r2SCAN gives a free-standing 0.46 nm diameter [110] nanowire of Pt2Si (space group I4/mmm) (6 atoms per repeat, as Pt4Si2, in a competing spin state with moments of up to 0.04 μB that sum to 0.18 μB) (remark: not checked against measurements; partly reconstructed from the ideal cut; another spin state competes) a ballistic Landauer conductance normalised to wire cross-sectional area (axial current, 300 K) of 0.985 ×10¹⁵ S/m².